Calculated properties

Crystal	Space group	System	Theory	Elastic strain energy [meV atom⁻¹]	Average in-plane normal stress (+ tensile, − compressive) [GPa]
Fe-Mo compound Fe2Mo	P63/mmc	+2% biaxial strain in the (10-10) plane	PET-OMat-S (machine-learned potential)	9.815	6.409